Computed values

Compound  Space group  Method  Remark  Result
L11 PtCu  R-3m  DFT-LDA  -  DOS within ~0.2 eV of E<sub>F</sub> 0.406 states/eV per atom; mean Fermi velocity ⟨v<sub>F</sub>⟩ 7.667 10⁵ m/s
Pd<sub>3</sub>V  Fmmm, orthorhombic  WC  -  DOS within ~0.4 eV of E<sub>F</sub> 0.922 states/eV per atom; spin polarisation near the Fermi level 23.07 %; highest spin moment of any atom 0.506 Bohr magnetons
NiPbZr<sub>2</sub>  P2<sub>1</sub>/m, monoclinic  DFT (PBEsol)  -  Debye temperature from elastic wave velocities 250.8 K
CaGeO<sub>6</sub>Y<sub>2</sub>  R-3, rhombohedral  PET-OMat-S (machine-learned potential)  without LO-TO splitting  ω<sub>max</sub>(Γ) 634 cm^-1